Calculated properties

Q: What does PET-OMat-S (machine-learned potential) give for the (010) surface of Fe3Pd in Cmmm (4.2 Å film)?
A: The surface energy γ is 1.88 J/m2.

Q: What does DFT-r2SCAN give for a (11-20)-oriented InGaSbAs surface in R3m (10.8 Å film) (remark: doubtful: it includes the strain energy of another functional's geometry)?
A: The surface energy γ is 0.56 J/m2.

Q: What does rSCAN give for Cs3P2Br9 in P-3m1?
A: The calculated bandgap is 1.86 eV.

Task: estimate the DFT (LDA) result for LiCa2Mg2B3N6 in Fmmm.
Answer: directional harmonic mean hole mass ⟨1/m_h*⟩⁻¹ 0.805 m_0

Task: estimate the MACE-MPA-0 (machine-learned potential) result for a Ti_In center (site 2 of 3) in ordered In0.6Al0.4N in R3m (1 in 12).
Answer: ΔE_sub -3.65 eV

Q: What does DFT (LDA) give for an In_i⁰ center in ordered In1.5Ga0.5S3 in R3 (30-atom cell) (remark: doubtful)?
A: The net μ_spin per cell is 0.001 μ_B and the maximum spin magnetic moment on a single atom is 0.000 μ_B.

Task: estimate the DFT-PBEsol result for a (100)-oriented Ag2InN2I surface in I-4m2 (6.4 Å film).
Answer: average DOS within approximately ±0.2 eV of the Fermi level 0.468 states/eV per atom

Q: What does DFT-PBEsol give for the (100) surface of D022 NbPd3 in I4/mmm (7.8 Å film)?
A: The average DOS within approximately ±0.2 eV of the Fermi level is 0.920 states/eV per atom.

Q: What does DFT-PBE give for the (0001) surface of Au2Cu in P-3m1 (6.7 Å film)?
A: The surface energy γ is 0.61 J/m2.

Q: What does PET-OMat-S (machine-learned potential) give for the (100) surface of In2Al5 in C2/m (13.4 Å film)?
A: The surface energy γ is 0.72 J/m2.

Task: estimate the HSE03 result for a (111)-oriented antifluorite sodium sulfide surface in Fm-3m (15.1 Å film).
Answer: calculated smallest direct gap 3.141 eV

Task: estimate the DFT (LDA) result for the (100) surface of rutile GeO2 in P42/mnm (8.9 Å film).
Answer: calculated bandgap 1.99 eV
Experimentally, bulk GeO2 (rutile, P42/mnm) has a band gap of 4.68 eV.

Task: estimate the DFT-PBEsol result for a V_Te⁰ center in antifluorite rubidium telluride in Fm-3m (24-atom cell, Te-rich).
Answer: ΔE_f 3.48 eV

Q: What does PET-MAD-S 1.6+D3(BJ) (machine-learned potential) give for Bi3SbSe3Te3 in Cm?
A: The B_0 is 31 GPa.

Q: What does PBE+D3 give for a Cu_Ga⁰ center in CuGaAl in F-43m (24-atom cell)?
A: The average DOS within approximately ±0.4 eV of the Fermi level is 0.291 states/eV per atom.

Task: estimate the DFT-r2SCAN result for a (010)-oriented m-hafnium oxide surface (5.2 Å film).
Answer: electron affinity χ 1.65 eV
As measured, HfO2 (phase not stated) has an electron affinity of 2.7 eV.